First-principles data

compound; space group; case; method; remark; result
hydrogen interstitial defect in a-Sn-Zn-O, Sn/Zn = 1/2; -; 154-atom model no. 6; DD-PBE0; "a learned potential made the glass; not checked against measurements"; "depth of the (+1/-1) level below the conduction band edge with each charge state at its most stable site and only the hydride counted at -1 -0.36 eV; E_CBM − ε(+1/-1), each charge state in its own ground-state site -0.16 eV"
reaction HCl* → Cl* + H* on Al/Cu-terminated η2-CuAl(001) (axes b < c < a); -; -; harmonic transition-state theory on optB88-vdW//rev-vdW-DF2; the same calculation in rev-vdW-DF2 missed its lab check on barriers; "200 °C forward rate constant, log10(k/s⁻¹) 12.2; 300 °C forward rate constant, log10(k/s⁻¹) 12.2; 400 °C forward rate constant, log10(k/s⁻¹) 12.2; log10 of the reverse rate constant in s⁻¹ at 300 °C, per site at unit coverages -3.1; common logarithm of the reaction probability per molecule striking the surface from the gas at 300 °C -0.1"
interstitial oxygen in amorphous indium gallium zinc oxide (In:Ga:Zn = 2:3:1); -; -; DD-PBE0; "a learned potential made the glass; not checked against measurements; it may sooner change its charge at most sites; a lower hop is often missed"; standard deviation over sites of the lowest single-hop barrier (charge 0, the O-O bond passes to another pair of O) 0.26 eV
Y-doped wurtzite ZnO with Y on 12.5% of cation sites and charge-compensating vacancies on 6.25% of cation sites; -; zero pressure, one Zn39Y6O48 SQS; HSE06 on r²SCAN+rVV10 geometries; this method missed its lab check; calculated bandgap energy (counting any defect levels) 2.52 eV
α-cristobalite SiO2(101) with a single-silanol density of 4.9 nm⁻²; -; "band of the Si-O stretch of O bonded to Mo and Si (mixed with the rock of CH3 bonded to N; one mode per cell) at the reacting site after the step O-H* + Mo(NtBu)2(NMe2)2 → O-Mo(NtBu)2(NMe2)* + HNMe2, cell area 1.6 nm²"; r²SCAN+rVV10; the product may have lower forms; "avg. bond length (stretching bonds) 1.598 Å; bond-projected interatomic force constant in Cartesian coordinates 26.8 eV/Å²; fraction of the band's vibrational character from the assigned motion 39 %"
ZnF2(110); -; ligand transfer F* + SiCl(CH3)3 → Cl* + SiF(CH3)3, which hands Cl to a top Zn atom (originally bonded to 5 F), 1.65 nm² cell; rev-vdW-DF2//r²SCAN+rVV10; "r2SCAN+rVV10 missed its lab check on barriers; a more strongly bound state lies off this path"; overall barrier including desorption (largest rise from any state to a later one) 0.86 eV
(111) face of bare silver; -; ordered monolayer of the amine C4H11N (R-NH2 → RNH2*, R = butyl); rev-vdW-DF2; "this kind of calculation missed its lab check; at one density or more, not every molecule is bonded to the surface"; energetically most favorable coverage on a per-molecule basis (out of 3.97, 4.63 and 5.56) 3.97 molecules/nm²
CuAl2; I4/mcm, tetragonal; substrate-free layer, 0.8 nm thick, parallel to the (100) plane, atomic layers: 8, termination: Al on both faces, as-cut spacing to next Al layer: 1.09 Å, adsorbate: ordered H on top face, coverage: 3.5 atoms/nm², temperature: 300 K, transport direction: [001]; r²SCAN; not checked against measurements; "ballistic conductance per unit width 7.50 G₀/nm; conductance per unit cross-section in the ballistic limit 0.727 ×10¹⁵ S/m²; ballistic conductance per unit area normalised by its bulk value 0.652; σ/σ_bulk (same constant τ) 0.490; ballistic conductance normalized to the clean-film value in the same crystallographic direction 0.888"
16-formula-unit rock-salt MgO supercell with 2 B_Mg and 2 N_O; -; lowest arrangement found, stress-free, space group Cc; r²SCAN+rVV10; "not checked against measurements; the rock-salt cell is probably only metastable"; "O weight at the valence band maximum (VBM) 0.49; N weight at the valence band maximum (VBM) 0.46; Mg weight at the valence band maximum (VBM) 0.05; O-projected weight of the conduction band edge 0.42; Mg-projected weight of the conduction band edge 0.35; B-projected weight of the conduction band edge 0.13"
Zn on Si's site near the interface of amorphous SiO2 on amorphous InGaZnO4 (model 2); -; distance to interface 2 = 5.7 Å, in a-SiO2, O coordination number 4; r²SCAN; "one site in one model; the same calculation in HSE06 missed its lab check"; trap energy ET − EV for the -1/-2 transition, with respect to the a-InGaZnO4 valence band 1.51 eV
silicon (100) surface in the 2×1 reconstruction with one fluorine atom at each end of every dimer; -; etch step (*Si)2(*SiF)SiF + CF3(g) → (*Si)2SiF(CF3) + *SiF• (CF3• breaking the Si-Si dimer bond), 1.18 nm² surface cell; r²SCAN+rVV10; -; "Δμ⊥ per cell (initial surface → TS, outward positive) 0.13 e Å; Hirshfeld charge on the reacting C atom at the transition state 0.25 e; change in surface-normal dipole per cell with products adsorbed vs. the pre-reaction surface (outward positive) -0.01 e Å"
HfO2; Pca2_1, orthorhombic; Ti_{Hf} defect, charge +2, spin 1, about C1 symmetry, nucleus: O with 3 Hf at 2.02 to 2.22 Å, 2.66 Å from the atom with the most spin; HSE06; "a lower, rearranged state exists; the electron may be partly the host's own"; p-orbital spin population in the atom's PAW sphere 0.053 electrons
transition state for diffusion of O into the Si-terminated C49-TiSi2(021) surface; -; axes a < c < b, the most weakly bound atom of an adsorbed layer of 4.9 O atoms/nm² (4 per cell), with the others left on the surface, between its most stable site up to 2.37 Å deep and that 2.37 to 4.73 Å deep; rev-vdW-DF2; the real surface would probably be partly covered by its own adatoms; "vertical offset of O above the highest atoms of the clean substrate -5.64 Å; shortest d(O–Si) 1.67 Å; shortest d(O–Ti) 2.02 Å; minimum separation between this O and the remaining O adatoms 7.36 Å; partial charge on O from Bader analysis -1.53 e"
clean (110) surface of molybdenum; -; gain peak (mostly the umbrella of CH3 bonded to N) in the infrared difference spectrum (after less before, reacting groups only, field normal to the surface, 20 cm-1 line width) of the step NMe2* → NMe* + CH3* (earlier: NMe2 is adsorbed alone), cell area 1.1 nm²; r²SCAN+rVV10; "such values missed their lab check in r2SCAN+rVV10; the product may have lower forms"; harmonic frequency 1415 cm^-1
bixbyite Sc2O3; -; migration of the F_{O}–V_{O} pair, path: the lowest for long-range travel, charge +1; r²SCAN; not checked against measurements; barrier height for migration 2.11 eV
RhSi; Pnma, orthorhombic; interstitial Br (Br_{i}) diffusion, stable configuration: substitutional Br on the Si sublattice plus the ejected Si atom; r²SCAN+rVV10 on rescaled r²SCAN geometries; "not checked against measurements; the lowest interstitial has a host atom off its site, which may take a high barrier to reach; the small cell strains the interstitial, raising its energy; the small cell strains the saddle, raising its energy; a lower path may have been missed"; "3D migration energy barrier Em without zero-point correction 2.45 eV; 3D diffusion barrier with r2SCAN zero-point correction 2.45 eV"
Si3Ge:O (P-4m2, [O] = 7.5×10²⁰ cm⁻³, 2.08% of Si sites); -; ordered alloy, periodic neutral dopants, site beside 2 Si and 2 Ge, undoped r2SCAN lattice, site symmetry mm2, no SOC; LAK on r²SCAN geometries; "not checked against measurements; the conduction band edge is ill-defined"; "conduction band edge shift ΔEc on doping (lowest split level) -0.257 eV; spectral weight of the lowest CBM-derived level 25 %; energy of the second-lowest split conduction-band-edge level in the doped crystal relative to the undoped edge 0.270 eV; spectral weight of the second-lowest level formed by splitting of the conduction band edge Ec 61 %"
RuAl; Pm-3m; adsorbed atomic Cl on the (110) surface, unreconstructed, with the step along [1-11], on the vicinal (5 4 -1) surface with terraces 10.9 Å wide, one Cl per 10.3 Å of step, with Cl at the step, bonded to 1 Al of the step's edge and 1 Ru of the step's edge; GGA-PBEsol; not checked against measurements; "energy relative to the most stable terrace site (lower of 2 distinct values) -0.23 eV; E − E_terrace,min, upper of 2 distinct values -0.20 eV"
beta-Ga2O3; C2/m, monoclinic; V_{Ga}–Hf_{Ga}, at Ga sites with 4 O neighbors (average 1.84 Å) and 4 O neighbors (average 1.84 Å), spin moment 1 μB in the -1 charge state and 0 μB in the -2 charge state, with the -1 charge state in a metastable structure; r²SCAN; "it has rearranged away from the named sites; one charge is never the lowest (negative U); such barriers missed their lab check, and real ones can be far lower"; classical barrier to electron trapping by the defect in charge state -1, from configuration-coordinate curves 0.28 eV
vapor-phase ligand metathesis of WH3Cl2 with SiH4 giving WH4Cl and SiH3Cl; -; -; ωB97X-D3(BJ); -; "entropy change from separated reactants to the transition state on the doublet potential energy surface at 298 K and 1 bar -141.8 J/(mol K); ZPVE term in the enthalpy barrier for the doublet channel with respect to infinitely separated reactants 6.8 kJ mol⁻¹"
alpha-phase Al2O3 with a clean exposed (0001) plane; -; ordered monolayer of the thiol C7H8S (R-SH → RS* + H*, R = benzyl, H* on a surface anion); r²SCAN+rVV10 on rev-vdW-DF2 geometries; this kind of calculation missed its lab check; energetically most favorable coverage on a per-molecule basis (out of 2.56, 3.41 and 5.11) 2.56 molecules/nm²
clean (0001) surface of ruthenium; -; "band of the skeletal bend at N bonded to two C, Ru and Ta (mixed with the Ta-N stretch of N bonded to two C, Ru and Ta; rock of CH3 bonded to N; the higher in wavenumber of 2 such; 2 modes per cell) at the reacting site after the step Ta(NMe2)5 → Ta(NMe2)4* + NMe2*, cell area 1.0 nm²"; rev-vdW-DF2; "not checked against measurements; the product may have lower forms"; IR intensity per cell from the dynamic dipole normal to the surface 0.3 km/mol
vapor-phase protolysis MoO2F2 + CH3CH(CH3)OH -> MoO2(CH3CH(CH3)O)F + HF; -; -; transition-state theory with Eckart tunneling on PBE0-D3(BJ)//ωB97X-D3(BJ); the same calculation in ωB97M-V missed its lab check on rates; "common logarithm of the high-pressure limiting rate coefficient in cm³ molecule⁻¹ s⁻¹ at 100 °C -15.4; common logarithm of the high-pressure limiting rate coefficient in cm³ molecule⁻¹ s⁻¹ at 200 °C -15.4; common logarithm of the high-pressure limiting rate coefficient in cm³ molecule⁻¹ s⁻¹ at 300 °C -15.4; common logarithm of the high-pressure limiting rate coefficient in cm³ molecule⁻¹ s⁻¹ at 400 °C -15.4"
C; Fd-3m, cubic; Na interstitial at the 90° Shockley partial dislocation, Burgers vector 1/6⟨112⟩, line along ⟨110⟩, glide plane (111), core structure: glide set, with the double-period reconstruction, one defect per 10.1 Å of line; HSE06 on r²SCAN geometries; the same calculation in r2SCAN missed its lab check in Si; "defect–dislocation interaction energy at EF = Eg/2 above the VBM, attraction counted as positive, charge 0 at the core and +1 in bulk 7.25 eV; binding energy to the dislocation in charge state +1 (positive = attractive) 7.09 eV; binding energy to the dislocation in charge state 0 (positive = attractive) 8.46 eV; binding energy to the dislocation in charge state -1 (positive = attractive) 9.10 eV"
V_O + F near the interface of m-HfO2(001) on amorphous SiO2; -; 5.9 Å from interface 1, on the monoclinic HfO2 side; HSE06; "one site in one model; not checked against measurements"; "F binding energy at fixed charge state q = +1 (free-atom reference, positive = bound) 6.98 eV; F binding energy at fixed charge state q = 0 (free-atom reference, positive = bound) 5.58 eV; F binding energy at fixed charge state q = -1 (free-atom reference, positive = bound) 5.45 eV; binding energy (positive if bound) relative to a free F atom (Fermi level at the VBM of monoclinic HfO2) 3.41 eV; binding energy (positive if bound) relative to a free F atom (Fermi level at mid-gap of monoclinic HfO2) 6.25 eV; binding energy (positive if bound) relative to a free F atom (Fermi level at the CBM of monoclinic HfO2) 5.33 eV"
ferroelectric SrBi2Ta2O9; -; Y_{Bi} defect; r²SCAN with HSE06 band edges; "the carriers may be the host's own; a charge may not be stable; less sure for a partly filled d or f shell; the host's gap is unsure; the carriers probably lie mostly on the host's atoms"; "transition level ε(4+/0) measured from the VBM 0.83 eV; transition level ε(4+/0) measured down from the CBM 2.93 eV"
unsupported thin film of zincblende GaN (F-43m) cut parallel to (110), 10 cation layers thick; -; 6 H2O adsorbed per side per 57 Å², (2×2) surface unit cell, indices of the 4.5 × 4.5 × 4.5 Å bulk cell; one-shot HSE06 on r²SCAN+rVV10 orbitals and geometries; "this method missed its lab check; some molecules are loosely bound and turn easily; sensitive to the arrangement of H; the k-mesh can miss a band edge"; ionisation potential from the bulk valence band maximum averaged over the two faces 5.75 eV
TaN(001)/a-SiO2/TaN(001) stack with 4.0 extra O atoms per nm²; -; "O atom (bonded to 1 Si at 1.64 Å and 1 Ta at 1.91 Å with an angle of 134°; 2.5 Å from the defect's centre; 2.0 Å into the amorphous SiO2 from the electrode's outer plane) at an O vacancy (3.9 Å into the amorphous SiO2 from the electrode's outer plane) in a stack"; r²SCAN ΔSCF; "atoms' shifts narrowly missed their lab check; one small model of the interface"; O 1s core-level shift (CLS) referenced to the same atom in the defect-free cell 0.14 eV
the reaction CH3CH2I* → CH2CH2I* + H* on Rh(111) precovered with 2.5 Me-amd per nm²; -; 1.57 nm² cell, Me-amd: N,N'-dimethylacetamidinate; r²SCAN+rVV10//rev-vdW-DF2; "the same calculation in rev-vdW-DF2 missed its lab check on clean surfaces' barriers; the slab's lower magnetic state isn't used; a reactant or product has no intact minimum; the clean surface's cell may differ in width"; ΔEa,app (covered − clean), with gas-phase reference states 1.14 eV
non-crystalline In-Zn oxide of metal composition In:Zn = 2:1; -; "In atom (bonded to 6 O; 3.48 Å from the defect) at an O vacancy (charge 0; the missing O was bonded to 1 In and 2 Zn; nearest metals Zn at 1.7 Å, In at 1.8 Å, Zn at 2.4 Å, In at 3.5 Å and In at 3.5 Å)"; r²SCAN; "such values missed their lab check, which had only other elements; a learned potential made the glass; includes a lasting rearrangement of the glass"; "¹¹⁵In quadrupole coupling C_Q (eQV_zz/h) -163 MHz; asymmetry parameter η of the electric field gradient tensor 0.38"
Pt(111): cyclo[CH2CH2CH2CHCH]* → cyclo[CH2CH2CHCHCH]* + H*; -; -; harmonic transition-state theory on r²SCAN+rVV10//rev-vdW-DF2; the same calculation in rev-vdW-DF2 missed its lab check on barriers; "200 °C forward rate constant, log10(k/s⁻¹) 7.0; 300 °C forward rate constant, log10(k/s⁻¹) 8.1; 400 °C forward rate constant, log10(k/s⁻¹) 8.9; log10 of the reverse rate constant in s⁻¹ at 300 °C, per site at unit coverages 4.3; common logarithm of the reaction probability per molecule striking the surface from the gas at 300 °C 0.0"
bare monoclinic ZrO2(-111); -; reaction Zr(tfac)4* + 4 H* (on O) → Zr vacancy holding 4 H + Zr(tfac)4(g) (tfac = trifluoroacetylacetonate) at a top Zr atom (originally bonded to 6 O), 1.33 nm² cell; ωB97M-V//r²SCAN+rVV10; "not checked against measurements; a state may be metastable; crowded by its periodic images"; etch product desorption energy 4.75 eV